Calculated properties

Crystal & Space group & Case & Functional & Result \\
\hline
rhombohedral Cd$_2$SeTe & R$\bar{3}$m, No. 166 & - & PW91 & near-Fermi-level density of states (DOS, window half-width ≈ 0.2 eV) 0.314 states/eV per atom; mean Fermi velocity ⟨v$_F$⟩ 4.607 10⁵ m/s \\
orthorhombic Ag$_2$AuCo & Pmm2, No. 25 & FM & LDA & near-Fermi-level density of states (DOS, window half-width ≈ 0.4 eV) 0.942 states/eV per atom; spin polarization around the Fermi energy -66.64 %; maximum atom-resolved spin moment 1.674 μ_B \\
cubic W$_2$CsS$_6$ & Fd$\bar{3}$m, No. 227 & - & PET-MAD-S 1.6 (machine-learned potential) & atomic volume 27.0 Å3/atom \\
tetragonal TiZrBa$_2$O$_6$ & P4/mmm, No. 123 & under uniaxial strain of -3% in the [110] direction, other dimensions fixed & PBEsol & average distance from each atom to its closest neighbor 2.146 Å; minimum distance from Ti to its nearest neighbors 1.903 Å; longest Ti bond length in the first coordination shell 2.051 Å \\